{"formula": "BaHfIr", "sg": "P4/nmm, #129", "xc": "r2SCAN", "color coordinate L*": 75, "CIE a*": 2, "CIE 1976 b* coordinate": 10, "CIELAB chroma": 10}
{"formula": "Ti4NbB6", "sg": "Cmmm, #65", "xc": "r2SCAN", "color coordinate L*": 76, "CIE a*": 1, "CIE 1976 b* coordinate": 3, "CIELAB chroma": 3}
{"formula": "BaMgAgZn2", "sg": "Imm2, #44", "xc": "r2SCAN", "color coordinate L*": 82, "CIE a*": 11, "CIE 1976 b* coordinate": -1, "CIELAB chroma": 11}
{"formula": "Sc5PtGa4", "sg": "P4/mmm, #123", "xc": "r2SCAN", "color coordinate L*": 80, "CIE a*": -1, "CIE 1976 b* coordinate": 4, "CIELAB chroma": 4}
{"formula": "Ba2TiIrO6", "sg": "Fm-3m, #225", "xc": "r2SCAN", "color coordinate L*": 61, "CIE a*": -3, "CIE 1976 b* coordinate": -3, "CIELAB chroma": 5}
{"formula": "SrPdZn2In", "sg": "Imm2, #44", "xc": "r2SCAN", "color coordinate L*": 90, "CIE a*": -1, "CIE 1976 b* coordinate": 10, "CIELAB chroma": 10}
{"formula": "IrCu4Zn", "sg": "Cmmm", "xc": "r2SCAN", "color coordinate L*": 83, "CIE a*": -1, "CIE 1976 b* coordinate": 3, "CIELAB chroma": 3}
{"formula": "LaY2ScO", "sg": "P4/mmm, #123", "xc": "r2SCAN", "color coordinate L*": 79, "CIE a*": 0.00, "CIE 1976 b* coordinate": 1, "CIELAB chroma": 1}